compound & space group & method & plasma frequency [eV] & r.m.s. Fermi speed [×10⁵ m/s] & ρ$_0$ × λ [×10⁻¹⁶ Ω m²] & lowest Drude plasma frequency [eV] & largest intraband plasma frequency [eV] & resistivity–mean free path product along the best axis [×10⁻¹⁶ Ω m²] \\
\hline
MnRhSe$_2$ & #25 & r2SCAN+rVV10 & 2.57 & 2.62 & 20.8 & 1.74 & 3.67 & 10.8 \\